First-principles data

According to ωB97M-V//r2SCAN+rVV10, the reaction C2F3O2* + H2 → CF3COOH + H* at a full inhibitor layer of CF3COOH (bound by CF3COOH + OH* → C2O2F3* + H2O; 0.7 per nm²) on SiOCH, modeled as methylated amorphous SiO₂ with 2.8 Si-CH₃ and 1.4 OH per nm² (simulation cell cross-section 1.45 nm²) (remark: r2SCAN+rVV10 missed its lab check on layers' densities and losses; one patch of a glass that a learned potential made; the slab may have a lower form) has an activation barrier (from the adsorbed state) of 2.03 eV, a transition-state energy (relative to the separated reactants) of 1.93 eV, a reaction energy (from the separated reactants to the adsorbed products) of 0.70 eV, a reaction energy (from the separated reactants to the separated products) of 1.09 eV and a desorption energy of the gaseous product of 0.39 eV.
At the dielectric-dependent range-separated hybrid r2SCAN level, Zr on Mo's site beside a vacancy of Te in free-standing monolayer 2H-MoTe2 (remark: such values missed their lab check) shows a transition level above valence band (+1/0) of 0.13 eV, a transition level below conduction band (+1/0) of 1.78 eV, a transition level relative to the vacuum level (+1/0) of -5.27 eV, a transition level above valence band (0/-1) of 0.75 eV, a transition level below conduction band (0/-1) of 1.15 eV and a transition level relative to the vacuum level (0/-1) of -4.65 eV.
At the r2SCAN+rVV10 level, the reaction Al(CH3)3(g) + H* → Al(CH3)2* + CH4(g) (exchange with a surface group; the molecule's C atom bonds to the surface group's H atom, and the rest of the molecule stays on the surface) at a surface N adatom on GaN(0001) 2×2 (N adatoms, H-covered) (periodic surface cell, 1.05 nm²) shows a zero-point correction to the activation barrier (from the adsorbed state) of -0.09 eV, a zero-point correction to the transition-state energy (relative to the separated reactants) of -0.06 eV, a zero-point correction to the adsorption energy before reaction of 0.03 eV and a zero-point correction to the reaction energy (from the separated reactants to the separated products) of 0.02 eV.
At the RPBE//rev-vdW-DF2 level, NiSi(111), Ni/Si-terminated: SiH₂SiH₂* → 2 SiH₂* (remark: not checked against measurements) shows a reaction energy (each species adsorbed separately) of -0.18 eV.
According to r2SCAN meta-GGA, cubic KB₆ (potassium hexaboride) (space group Pm3̄m) (r2SCAN-relaxed structure) has a ballistic conductance per area (across the (001) plane) of 0.410 ×10¹⁵ S/m², a ballistic conductance per area (across the (110) plane) of 0.433 ×10¹⁵ S/m² and a ballistic conductance per area (across the (111) plane) of 0.421 ×10¹⁵ S/m².
According to r2SCAN+rVV10, a surface Mo atom (bonded to H and 10 Mo, and to Si of the adsorbate; 0.1 Å above the adsorbate-free surface's top heavy atom; one of 6 alike) beside intact adsorbed trisilylamine on bare Mo(110) (coverage 0.89 per nm²) (remark: partly dissociated, with a bond stretched by over 18%; at best metastable, as a reacted form is lower) has a bond length Mo-H of 1.82 Å, a shortest bond length Mo-Mo of 2.67 Å, a longest bond length Mo-Mo of 3.18 Å and a bond length Mo-Si (to the adsorbate) of 2.57 Å.
According to r2SCAN on r2SCAN+rVV10 geometries, an O atom (in ClMoO2; bonded to Mo) of the adsorbed product of the step MoO2Cl2 → MoO2Cl* + Cl* on bare (010) face of beta-Ga₂O₃ (surface concentration Γ = 0.73 nm⁻²) (remark: the surface is metastable, as it has a lower form; the product may have lower forms) has a Bader charge of O (ground state) of -0.75 e.
At the r2SCAN meta-GGA level, F occupying the oxygen site in amorphous 3:2:1 In-Ga-Zn oxide (O site, first shell in the undefected cell: 2 Ga at 1.98, 2.11 Å + 2 In at 2.12, 2.19 Å) (remark: a learned potential made the glass; not checked against measurements; one site in one model; in a larger cell the conduction band may take its electrons) shows a transition level below conduction band (+1/-1) of -1.07 eV.
At the r2SCAN+rVV10 level, a C atom (in C6H6N; bonded to H and 2 C; one of 5 alike) of the adsorbed product of the step OH* + aniline → NHPh* + H2O on surface-hydroxylated m-HfO₂(1̄11) (2.3 OH_t and 2.3 OH_br per nm²) (surface concentration Γ = 0.76 nm⁻²) (remark: the product may have lower forms) shows a bond length C-H of 1.09 Å, a shortest bond length C-C of 1.39 Å, a longest bond length C-C of 1.41 Å and a height above the adsorbate-free surface's top heavy atom of 1.7 Å.
At the r2SCAN meta-GGA level, an O atom (bonded to 2 In and 1 Zn at 1.91 to 2.09 Å) in non-crystalline InGaZnO₄ formed by cooling at 3 kelvin per picosecond (quenched structure 7, no defects) (remark: such values missed their lab check; a learned potential made the glass) shows a quadrupole coupling C_Q of ¹⁷O of 5.38 MHz and a field-gradient asymmetry η of 0.38.
At the DD-RSH-CAM level, a Ti-for-Al substitution in cubic ordered In₀.₇₅Al₀.₂₅As (space group P4̄3m) (chemically ordered alloy) (remark: spin-orbit coupling matters here, and is left out; less sure for a partly filled d or f shell; this method missed its lab check) shows a transition level above valence band (+1/0) of 0.29 eV and a transition level below conduction band (+1/0) of 0.86 eV.
At the GGA-PBEsol level, an Al-for-Si substitution in cubic Mo₃Si (trimolybdenum silicide) (space group Pm3̄n) (remark: not checked against measurements) shows a formation energy relative to that of Al's most stable site (extreme Mo-rich limit, where a native defect costs no energy) of 0.00 eV, a formation energy relative to that of Al's most stable site (extreme Si-rich limit, where a native defect costs no energy) of 0.64 eV and a formation energy relative to that of Al's most stable site (chemical potentials midway between their two extremes) of 0.00 eV.
According to r2SCAN meta-GGA, a Zn atom (bonded to 4 O and 1 H; to 4 O without the defect; 2.08 Å from the defect) at interstitial H (charge -1; as H on metal; nearest metals Ga at 1.6 Å, Zn at 2.1 Å, In at 2.7 Å, Zn at 3.2 Å and Ga at 3.3 Å) in amorphous In-Ga-Zn oxide (In:Ga:Zn = 1:3:6) (remark: not checked against measurements; a learned potential made the glass; usually not the lowest form at this charge; includes a lasting rearrangement of the glass; without the cell's charged background, about 0.2 eV higher per unit of positive charge; with the core hole its sign may differ) has an initial-state Zn 1s binding-energy shift (relative to its element's mean in the defect-free film) of -0.28 eV and an initial-state Zn 1s binding-energy shift (relative to the same atom without the defect) of -0.41 eV.
At the r2SCAN on HSE06 geometries level, a pair made of the vacancy and the vacancy in Ge (germanium) (at the measured lattice, charge -2, spin 1, about C2h symmetry, nucleus: Ge with 4 Ge at 2.45 to 2.49 Å, 2.49 Å from the atom with the most spin, mean of 4 alike) (remark: the ground state is unsure; probably depends on the cell's size; the isotropic part lacks core polarization) shows an isotropic ⁷³Ge hyperfine coupling a of -4.60 MHz and an axial ⁷³Ge hyperfine coupling b (A∥ = a + 2b) of -0.59 MHz.
According to HSE06 hybrid DFT, an Au interstitial defect in cubic C (carbon) (space group Fd3̄m) (remark: a lower state may be missing; not converged with the cell's size; a charge may not be stable; the guest may have taken a host atom's site; this method missed its lab check on levels) has a zero phonon line (hole capture at charge 0) of 3.03 eV, a relaxation energy (hole capture at charge 0) of 1.74 eV, a mean phonon energy (hole capture at charge 0) of 43 meV, a lower bound on the Huang Rhys factor (hole capture at charge 0) of 41.0, a classical barrier to nonradiative capture (hole capture at charge 0) of 0.24 eV and an emission peak if radiative (hole capture at charge 0) of 1.28 eV.
At the r2SCAN with semicore states level, a Zn atom (bonded to 4 O at 1.87 to 2.05 Å) in amorphous In-Ga-Zn oxide (In:Ga:Zn = 3:1:2) (defect-free, quenched sample 6) (remark: such values missed their lab check; a learned potential made the glass) shows a quadrupole coupling C_Q of ⁶⁷Zn of -25.8 MHz.
At the harmonic transition-state theory on optB88-vdW//rev-vdW-DF2 level, the ligand-dissociation step W(N(CH₃)₂)* ⟶ W* + N(CH₃)₂* at the W(110) surface (remark: the same calculation in rev-vdW-DF2 missed its lab check on barriers) shows a log10 of the forward rate constant in s⁻¹ (200 °C) of 7.0, a log10 of the forward rate constant in s⁻¹ (300 °C) of 8.1, a log10 of the forward rate constant in s⁻¹ (400 °C) of 8.8 and a log10 of the backward rate constant in s⁻¹ (300 °C, per site at unit coverages) of 7.0.
At the transition-state theory on ωB97M(2)//PBE0-D3(BJ) level, the gas-phase reaction TaF4(NEtMe) → TaHF4 + MeN=CHMe (remark: not checked against measurements; the saddle lies below the separated products) shows a log10 of the high-pressure rate constant in s⁻¹ (200 °C) of -5.9, a log10 of the high-pressure rate constant in s⁻¹ (300 °C) of -2.6 and a log10 of the high-pressure rate constant in s⁻¹ (400 °C) of -0.3.
According to ωB97M-V//ωB97X-D3(BJ), the gas-phase dissociation Mo(CO)2(CNMe)⁺ → Mo(CO)2⁺ + CNMe (CNMe: methyl isocyanide) (remark: not checked against measurements; unsure, as CCSD(T) disagrees; a ground state's spin is unsure) has a dissociation energy at 0 K of 2.35 eV.
According to GGA-PBEsol, the open ledge with line direction [112̄] on the (111)-oriented surface of CoSi₂ (cobalt disilicide) (fluorite structure, unreconstructed, full Si-Co-Si trilayer termination, single-layer step on vicinal (132), terrace width 7.5 Å, most stable edge in PBEsol at midpoint chemical potentials, lowest-coordinated edge atom 5-fold Si, 1 excess Si per period relative to bulk and terraces) (remark: such dipoles came out smaller than the few measured ones) has a step dipole moment per period (positive if it lowers the work function) of 0.271 D.
At the B2GP-PLYP-D3(BJ)//ωB97X-D3(BJ) level, the gas-phase dissociative electron attachment e⁻ + Al(MeCp)Me → Al(MeCp) + CH3⁻ (remark: not checked against measurements) shows a thermochemical threshold energy at 0 K of 1.05 eV.
At the ωB97M-V//PBE0-D3(BJ) level, the gas-phase reaction Ag(dmap) → Ag + dmap (dmap: 1-dimethylamino-2-propoxo) (remark: not checked against measurements) shows a bond dissociation enthalpy at 298 K of 225.6 kJ/mol, a Gibbs energy of reaction at 298 K and 1 bar of 185 kJ/mol, a Gibbs energy of reaction at 500 K and 1 bar of 156 kJ/mol and a Gibbs energy of reaction at 700 K and 1 bar of 128 kJ/mol.
At the r2SCAN+rVV10 with HSE06 band edges level, interstitial Ta in 2H-MoS2 (space group P63/mmc) (remark: a lower state may be missing) shows a zero phonon line (hole capture at charge +1) of 0.96 eV, a relaxation energy (hole capture at charge +1) of 0.06 eV and an emission width at 300 K (hole capture at charge +1) of 0.13 eV.
At the rev-vdW-DF2 level, the reaction CCO* → CO* + C* on Pt(111) shows a C-C distance in the transition state (breaking bond) of 1.97 Å, a magnitude of the transition state's imaginary frequency (rigid slab) of 436 cm-1, a net Bader charge on the adsorbate in the transition state of -0.25 e and a zero-point correction to the forward barrier of -0.07 eV.